antipolar Pbca phase of ZrO2 with Sm substituted on 6.25% of the cation sites and 1.56% of the O sites vacant for charge compensation, 0 GPa, Zr30Sm2O63 quasirandom supercell, single configuration / HSE06 on r2SCAN+rVV10 geometries (remark: not checked against measurements; 4f levels left out) / E_HOMO − E_HOMO(polar Pca2_1 phase), anion-aligned: -0.09 eV / anion-aligned conduction band edge, with the polar Pca21 phase's conduction band edge as zero: 0.03 eV